Computed values

Task: estimate the r2SCAN+rVV10 result for a free-standing (111) film of 5 cation layers cut from rhombohedral (R3) HfO2 (indexed on a 5.1 × 5.1 × 5.1 Å cell, at +1.5% biaxial strain, bare, faces named by its polarization as cut) (remark: not checked against measurements; the film left that phase as it relaxed, and what it became depends on the search).
Answer: surface excess energy per unit area, averaged over both sides and referenced to the equally strained crystal 1.238 J/m2, energy difference ΔE relative to the undeformed monoclinic (P21/c) bulk crystal 557.1 meV per cation and vacuum level difference between the polar faces (positive minus negative) -2.10 eV

Q: What does PBEsol on r2SCAN+rVV10 geometries give for a free-standing (101) film of 7 cation layers cut from polar orthorhombic (Pca21) ZrO2 (polar axis c, bare) (remark: not checked against measurements; includes the effect of the field from its faces' net charge; it may have no barrier to the lower form; only metastable)?
A: The slab energy in excess of the bulk crystal divided by the total area of both surfaces is 1.772 J/m2 and the relative energy with the bulk monoclinic (P21/c) phase set to zero is 638.1 meV per cation.